orthorhombic TiSi$_2$ [#70], randomly placed S atoms on Si sites, c = 11.9/100 per lattice site, or 18% relative to Si sites only | LDA on PBEsol geometries | DOS at E$_F$: 0.40 states/(eV atom)
zero-bias junction of w-Al$_{0.67}$Sc$_{0.33}$N(0001) with Ti-terminated TiN(111) on both sides, 8 cation planes thick, zigzag ordering of the rarer cation, rock-salt TiN electrode strained to the film, abrupt single-domain, W substituted for all metal of the first electrode plane at the top interface, P oriented away from the top interface | TASK on r2SCAN+rVV10 geometries (remark: the same calculation in HSE06 missed its lab check; the electrode is strained by up to 5.6%; an electrode reconstructed) | n-type SBH (polarization away from the interface): 1.03 eV | n-type SBH (polarization into the interface): 2.07 eV | φ$_{Bp}$ at the interface where P points from the electrode into the film: 3.00 eV | Schottky barrier for holes Φ$_{Bp}$ (P toward the contact): 1.96 eV
B1 MgO, substitutional Ag on the Mg site, total spin moment of 1 μB in the +2 charge state and 2 μB in the +1 charge state | DD-r2SCAN (remark: such values missed their lab check) | vertical emission energy for recombination of a conduction band electron with the defect in charge state +2: 6.18 eV | vertical hole photoionization energy of the defect in charge state +2: 2.44 eV
HfC [Fm-3m], dissolved Rh, rich limits set by the pure elements or spontaneous vacancies, ignoring other compounds | RPBE on r2SCAN geometries (remark: the same calculation in r2SCAN missed its lab check) | activation energy for C-vacancy-mediated diffusion at equilibrium under Hf-rich conditions, referenced to the most stable site: 2.73 eV | equilibrium activation energy Q for diffusion via C vacancies in the C-rich limit, measured from its lowest-energy site: 6.09 eV
zinc-blende SiGe, pair made of a H interstitial and substitutional C on the Si site, atomically ordered alloy, net magnetization 1 μB/cell (q = 0), 0 μB/cell (q = -1), metastable structure at q = -1 | DD-r2SCAN (remark: the same atoms are lower as another defect; from an extrapolated curve; such barriers missed their lab check, and real ones can be far lower) | classical barrier to hole trapping by the defect in charge state -1, from configuration-coordinate curves: 0.47 eV
RuH$_2$(PF$_3$)$_3$ + Si$_2$H$_6$ → RuH$_2$(SiH$_3$)$_2$(PF$_3$)$_3$ (gas phase, oxidative addition) | PW6B95-D3(BJ)//ωB97X-D3(BJ) (remark: the same calculation in ωB97M-V missed its lab check on activation energies) | ΔH‡(298 K) relative to separated reactants on the singlet surface: -24.7 kJ/mol
clean (10-10)-oriented GaN surface, Cl atom (bonded to Ta, and to Ga of the surface; one of 4 alike) of intact adsorbed TaCl5, at a coverage of 1.01/nm² | r2SCAN ΔSCF on r2SCAN+rVV10 geometries (remark: not checked against measurements; partly dissociated, with a bond stretched by over 18%) | ΔBE Cl 2p3/2 vs. gaseous TaCl$_5$ reference averaged over 5 Cl atoms bonded to Ta: -1.90 eV | initial-state contribution to the Cl 2p3/2 core-level shift relative to Cl bonded to Ta in gaseous TaCl$_5$, a mean over 5 such atoms: -0.46 eV | CLS_FS of Cl 2p3/2 with respect to Cl bonded to Ta in gaseous TaCl$_5$, a mean over 5 such atoms: -1.44 eV
the aqueous reaction H3PO4 + Si(OH)3(OGa(OH)2(H2O)) → P(O)(OH)2(OGa(OH)2(H2O)) + Si(OH)4, undissociated molecules at 1 mol/L in pure water, no explicit solvent | DLPNO-CCSD(T)/CBS//B3LYP-D4 plus ωB97M-V/SMD solvation (remark: checked against only a few measurements) | Gibbs free energy of reaction at 25 °C: -24.0 kJ/mol